We ran r2SCAN + Kubo-Greenwood on PBEsol geometries on a random distribution of Ni on the Rh sublattice of rhodium aluminide (RhAl) (space group Pm3̄m, no. 221) (11.8 per 100 lattice sites, or 24% of the Rh sites, atoms at rest, averaged over directions) and found that its electrical resistivity in the T → 0 limit is 37.2 μΩ-cm and its residual electrical resistivity normalized by defect concentration is 3.2 μΩ cm per % of sites.
We ran r2SCAN + Kubo-Greenwood on PBEsol geometries on randomly placed Ti vacancies in Ti5Si3 (space group P63/mcm) (6.2 per 100 lattice sites, or 10% of the Ti sites, begun with parallel moments, atoms at rest, averaged over directions, two spin channels in parallel) (remark: spin mixing could raise it; the host has few or slow carriers, so it may be off severalfold; some moments ended antiparallel, which may not be the lowest order; this functional tends to overestimate metals' moments; relaxed without spin) and found that its electrical resistivity in the T → 0 limit is 261 μΩ-cm and its residual electrical resistivity normalized by defect concentration is 42 μΩ cm per % of sites.
We ran PBEsol + Kubo-Greenwood on randomly placed Ir atoms on Ta sites in Ta (space group Im-3m) (12.0 per 100 lattice sites, atoms at rest, averaged over directions) and found that its electrical resistivity in the T → 0 limit is 29.8 μΩ-cm and its residual electrical resistivity normalized by defect concentration is 2.5 μΩ cm per % of sites.
We ran r2SCAN + Kubo-Greenwood on PBEsol geometries on a random distribution of Pt on the Ni sublattice of nickel disilicide (NiSi₂) (space group Fm3̄m, no. 225) (2.9 per 100 lattice sites, or 9% of the Ni sites, atoms at rest, averaged over directions) (remark: the extrapolation to zero broadening is over 20% unsure) and found that its electrical resistivity in the T → 0 limit is 15.1 μΩ-cm and its residual electrical resistivity normalized by defect concentration is 5.2 μΩ cm per % of sites.
We ran PBEsol + Kubo-Greenwood on a random distribution of Sn on the Si sublattice of nickel monosilicide (NiSi) (space group Pnma, no. 62) (3.1 per 100 lattice sites, or 6% of the Si sites, atoms at rest, averaged over directions) (remark: the extrapolation to zero broadening is over 20% unsure) and found that its electrical resistivity in the T → 0 limit is 7.3 μΩ-cm and its residual electrical resistivity normalized by defect concentration is 2.3 μΩ cm per % of sites.
When amorphous Ti36Si24N40 (melt-quenched, atoms at rest) is calculated with PBEsol + Kubo-Greenwood (remark: the same calculation in r2SCAN missed its lab check on glasses; the true value may be far higher, owing to localization; glasses richer in Si come out far too low; quenched so fast that a real film may be bonded otherwise; not fully relaxed; a learned potential made the glass), the residual (temperature-independent) part of the resistivity is 301 μΩ-cm.
We ran LDA + Kubo-Greenwood on PBEsol geometries on a random distribution of Sn on the Al sublattice of nickel monoaluminide (NiAl) (space group Pm3̄m, no. 221) (11.8 per 100 lattice sites, or 24% of the Al sites, atoms at rest, averaged over directions) and found that its electrical resistivity in the T → 0 limit is 9.4 μΩ-cm and its residual electrical resistivity normalized by defect concentration is 0.80 μΩ cm per % of sites.
When a random distribution of Pt on the W sublattice of wolfram (W) (space group Im3̄m, no. 229) (12.0 per 100 lattice sites, atoms at rest, averaged over directions) is calculated with LDA + Kubo-Greenwood on PBEsol geometries, the electrical resistivity in the T → 0 limit is 63.8 μΩ-cm and the residual electrical resistivity normalized by defect concentration is 5.3 μΩ cm per % of sites.
We ran LDA + Kubo-Greenwood on PBEsol geometries on a random distribution of Ti on the Al sublattice of titanium trialuminide (Al₃Ti) (space group I4/mmm, no. 139) (D022 structure, 3.1 per 100 lattice sites, or 4% of the Al sites, begun with parallel moments, atoms at rest, averaged over directions, two spin channels in parallel) (remark: spin mixing could raise it; relaxed without spin) and found that its electrical resistivity in the T → 0 limit is 79.0 μΩ-cm and its residual electrical resistivity normalized by defect concentration is 25 μΩ cm per % of sites.
When Ir₅₄Ta₃₆N₁₀ as a non-crystalline solid (melt-quenched, atoms at rest) is calculated with PBEsol + Kubo-Greenwood (remark: the same calculation in r2SCAN missed its lab check on glasses; a learned potential made the glass), the residual (temperature-independent) part of the resistivity is 190 μΩ-cm.
When a random distribution of Ag on the Al sublattice of aluminium (Al) (space group Fm3̄m, no. 225) (5.8 per 100 lattice sites, atoms at rest, averaged over directions) is calculated with r2SCAN + Kubo-Greenwood on PBEsol geometries, the electrical resistivity in the T → 0 limit is 5.4 μΩ-cm and the residual electrical resistivity normalized by defect concentration is 0.94 μΩ cm per % of sites.
We ran PBEsol + Kubo-Greenwood on a random distribution of Zr on the Mo sublattice of molybdenum (Mo) (space group Im3̄m, no. 229) (3.0 per 100 lattice sites, atoms at rest, averaged over directions) and found that its electrical resistivity in the T → 0 limit is 3.8 μΩ-cm and its residual electrical resistivity normalized by defect concentration is 1.3 μΩ cm per % of sites.